Computed values

Calculations on GeSbTeSe glass (atomic ratio Ge:Sb:Te:Se = 47:9:15:29) with r²SCAN+rVV10 (remark: a learned potential made the glass) yield a ⟨Z*⟩ of Ge of 1.70 e, a ⟨Z*⟩ of Sb of 1.65 e, a ⟨Z*⟩ of Se of -2.23 e and a ⟨Z*⟩ of Te of -1.98 e.